[r2SCAN+rVV10] vertical PtSSe/zirconium disulfide heterostructure of monolayers: binding energy = 14.6 meV/Å², spacing = 3.37 Å, interface dipole = -0.111 eV
[r2SCAN+rVV10] F-43m CuI(110) on R3m GeTe(11-20): work of separation = 0.568 J/m², shortest distance across = 2.57 Å, interface dipole = 0.196 eV
[r²SCAN] CoNi3 in Pmma: shear modulus = 88 GPa, Young's modulus = 234 GPa
[r2SCAN+rVV10] I4/mcm CuAl2(110) on Pmc21 AlGaN2(100) [wurtzite (11-20)] (remark: this method failed a lab check: work of separation): work of separation = 2.26 J/m²
[r²SCAN] CoNi3Si8 in P4/mmm: shear modulus = 86 GPa, Young's modulus = 222 GPa
[r2SCAN+rVV10] Y5C2Te3 in P-6m2 (remark: the magnetic order is undecided): net magnetic moment = 0.08 μB per atom
[HSE06 + spin-orbit coupling] SiGe (Ge fraction 0.90625)/SiGe (Ge fraction 0.4375) heterojunction, pseudomorphic on Si0.25Ge0.75(001): electron barrier from the first layer into the second = -0.361 eV, hole barrier from the first layer into the second = 0.353 eV, theoretical first layer's gap = 0.806 eV, theoretical second layer's gap = 0.798 eV
[r2SCAN+rVV10] Im-3m Ta(110) on Fm-3m CdF2(111): shortest distance across = 2.15 Å, interface dipole = 0.628 eV
[r2SCAN+rVV10 with HSE06 band edges] film of gallium(II) sulfide (0001) on manganese phosphorus trisulfide (001): valence offset (film less substrate) = 0.710 eV, conduction offset (film less substrate) = 0.000574 eV
[HSE06 + spin-orbit coupling] Si0.125Ge0.875/In0.25Ga0.75P0.5Sb0.5 on In0.25Ga0.75As(110) (remark: this method failed a lab check: barrier for electrons): electron barrier from the first layer into the second = 0.466 eV
[r2SCAN+rVV10 with HSE06 band edges] film of potassium fluoride (100) on Ba3GeO(010): valence offset (film less substrate) = -6.85 eV, conduction offset (film less substrate) = 0.967 eV
[r2SCAN+rVV10] platinum(001) bonded to beryllium aluminate (100) (olivine type): spacing = 1.76 Å